Simulation summary

Ti3SiN2 [P63/mmc, hexagonal] by PBEsol => density of electronic states g(E) within roughly 0.4 eV on either side of the Fermi level 0.388 states/eV per atom
Sr2NiGe [R3m, rhombohedral] by MACE-MPA-0 (machine-learned potential) (remark: without LO-TO splitting) => highest phonon wavenumber at q = 0 (without LO–TO splitting) 181 cm^-1
NiFe(0 0 1) surface [I41/amd, tetragonal], 12.4 Å film by PBEsol+SOC => work function Φ 4.69 eV
W2Rh3Zn [P4/mmm, tetragonal], neutral Zn_Rh (next to 4 Rh, 4 W and 4 Zn), 24-atom cell, from the pure elements by HSE06 (remark: doubtful: it includes the strain energy of another functional's geometry) => defect formation enthalpy ΔHf 0.98 eV
ScAgZrSe4 [Imma, orthorhombic], Te_Se (next to 1 Ag, 2 Sc and 1 Zr), 1 in 32 by HSE06 => calculated widest DOS gap near the Fermi level EF 0.990 eV, calculated electronic gap between occupied and empty levels 0.990 eV
CdZn3S3Te [Cm], (010) surface, 5.9 Å film by HSE06 => calculated VBM–CBM gap 3.05 eV
PbN3Br(0 1 0) surface [Pnma, orthorhombic], 6.3 Å film by r2SCAN => average distance from each atom to its closest neighbor 1.794 Å, separation of the film's two opposite outermost atomic planes 5.433 Å, min. internuclear distance 1.160 Å
Sc2MoGa5(1 0 0) surface [I4mm, tetragonal], 9.2 Å film by HSE06 => density of electronic states g(E) within roughly 0.2 eV on either side of the Fermi level 0.344 states/eV per atom
TiP2O6F2 [P-3, trigonal], freestanding sheet, 2 layers by HSE06+D3 => average distance from each atom to its closest neighbor 1.549 Å, z_max − z_min of the atomic positions 12.62 Å, average interlayer spacing 6.491 Å
La4CoBi2 [Cmmm, orthorhombic] by PBEsol => lattice parameter a 5.137 Å, unit-cell parameter b 16.57 Å, c 4.827 Å, D_calc 8.343 g/cc, average distance from each atom to its closest neighbor 2.884 Å, avg. distance from Bi to its 16 NNs 3.841 Å
TaMo [P4/nmm, tetragonal], neutral Mo_Ta (next to 5 Mo and 9 Ta), 32-atom cell by r2SCAN => average outward relaxation of the first-neighbor shell around the defect -0.014 Å, max. displacement of host atoms 0.027 Å
KNa2P(1 1 0) surface [Fm-3m, cubic], 7.6 Å film by PET-OMat-S (machine-learned potential) => surface energy γ 0.36 J/m²
rhombohedral KNbO3 by AM05 => calculated widest DOS gap near the Fermi level EF 2.057 eV, calculated electronic gap between occupied and empty levels 2.057 eV
Ba4Zn2In [R-3m] by vdW-DF => calculated VBM–CBM gap 0.00 eV
TaNbN2 [Imm2] by SevenNet-l3i5 (machine-learned potential) => mean atomic volume 11.0 Å³ per atom
Hf5Ti2C3N4 [R3m, rhombohedral] by TM (remark: doubtful: the average over energy may be far from the value at the Fermi level itself, and can even change the other way) => density of electronic states g(E) within roughly 0.4 eV on either side of the Fermi level 0.275 states/eV per atom
K2MnI6 [Fm-3m] by PBEsol => E_f -0.99 eV atom⁻¹
Ga2Al2As3Sb [P3m1], neutral As vacancy (next to 1 Al and 3 Ga), 32-atom cell, from the pure elements by HSE06 (remark: doubtful: it includes the strain energy of another functional's geometry) => defect formation enthalpy ΔHf 3.53 eV
Mn2FeTaO6 [R3, rhombohedral], Cr_Mn (site 1 of 2), 1 in 8 by HSE06 => calculated widest DOS gap near the Fermi level EF 1.596 eV, calculated electronic gap between occupied and empty levels 0.000 eV, net spin magnetization integrated over the cell 17 Bohr magnetons, max. atomic spin moment ms 4.538 Bohr magnetons
NbWMo4(1 0 0) surface [Cmm2, orthorhombic], 9.5 Å film by r²SCAN+SOC => density of electronic states g(E) within roughly 0.2 eV on either side of the Fermi level 0.790 states/eV per atom
PtPdTe3Se, freestanding sheet by vdW-DF-C09 => density of electronic states g(E) within roughly 0.4 eV on either side of the Fermi level 0.513 states/eV per atom
PbGe2Br6 [R-3m, rhombohedral], neutral Li_i, 36-atom cell by r²SCAN+rVV10 (remark: doubtful: the cells may differ in a second way, such as a distortion that only some of them made, so their differences needn't come from the stated change) => calculated widest DOS gap near the Fermi level EF 2.159 eV
ordered Ge0.4Si0.6 [I-4m2, tetragonal], neutral Va_Ge (next to 2 Ge and 2 Si), 50-atom cell by r2SCAN => average outward relaxation of the first-neighbor shell around the defect -0.304 Å, max. displacement of host atoms 0.442 Å
ordered MoVS3.5Te0.5 [P3m1, trigonal], neutral Va_Mo (6-fold site), 36-atom cell by HISS => net spin magnetization integrated over the cell 6.008 Bohr magnetons, max. atomic spin moment ms 1.209 Bohr magnetons
MgPbS2(11-20) surface [R-3m, rhombohedral], 9.7 Å film by HSE06 => calculated minimum direct band gap 1.320 eV
Cu2ZnGeTe4 [I-4, tetragonal], Re_Cu (site 2 of 2), 1 in 8 by LDA (remark: doubtful: it includes the strain energy of another functional's geometry) => substitution energy 3.11 eV
ScPd2Sn, (10-10)-oriented film, about 12 Å thick (on the ordered crystal's own axes), with Pt for the outermost Pd by PBEsol => work function Φ 4.12 eV
Y3In3SeS5 [Cm] by PET-OMat-S (machine-learned potential) => E_f -1.40 eV atom⁻¹
HfV3In2C2 [P3m1, trigonal], Ti_V (site 3 of 3), 1 in 12 by HSE06 => substitution energy -0.86 eV
La2Pd6B [R-3m, rhombohedral] by PBEsol => calculated VBM–CBM gap 0.00 eV
InGa2B2P5(11-20) surface [R3m, rhombohedral], 7.3 Å film by r²SCAN+D3(BJ)-ATM => E_vac − E_VBM 5.32 eV
ScPtNiGa [P63mc, hexagonal] by MACE-MPA-0 (machine-learned potential) => mean atomic volume 16.1 Å³ per atom